- magnesium cadmium selenide MgCdSe2 (R3m): DFT-LDA formation enthalpy -0.89 eV atom⁻¹
- vanadium niobium nitride V2NbN3 (P-6), +1.5% biaxial strain in the (0001) plane: DFT-LDA calculated bandgap energy 0.00 eV
- SnTiSi2O8 (Immm): PBE+U hole effective mass mh* harmonically averaged over directions 1.623 m₀
- HfMg2SiO6 (R3): DFT (PBE) lowest zone-centre optic mode frequency (negative when imaginary) 174.7 cm-1
- Hg2ClBr3, sheet: HSE06 hybrid DFT calculated direct band gap 4.003 eV
- Zn5S3SeTe (R3m), -3.6% biaxial strain in the (0001) plane: MACE-MPA-0 (machine-learned potential) strain energy 22.35 meV/atom, half-trace of the in-plane stress tensor (compression negative) -4.642 GPa
- manganese(II) iodide, sheet: DFT (PBEsol) ionization potential (IP) 5.35 eV
- BaVBi2 intermetallic (I4/mmm): r2SCAN meta-GGA density of states N(E) averaged over approximately EF ± 0.2 eV 0.699 states/eV per atom, highest spin magnetic moment among all atomic sites 2.414 μ_B